Calculated properties

luzonite Ga3AlAs4 in P-43m, Pd on Al's site, an ordered alloy | DD-RSH-CAM | Pd–As nearest-neighbour bond length for charge +1 2.40 angstrom | off-center displacement of Pd (charge state +1) 0.25 angstrom | Pd–As nearest-neighbour bond length for charge 0 2.40 angstrom | off-center displacement of Pd (charge state 0) 0.28 angstrom | Pd–As nearest-neighbour bond length for charge -1 2.43 angstrom | off-center displacement of Pd (charge state -1) 0.17 angstrom